r²SCAN predicts that LiMg2Zn (Fm-3m, no. 225) has a shear modulus of 37 GPa and a Young's modulus of 86 GPa.
r²SCAN gives PdZn3 (I4/mmm, no. 139) a shear modulus of 45 GPa and a Young's modulus of 121 GPa.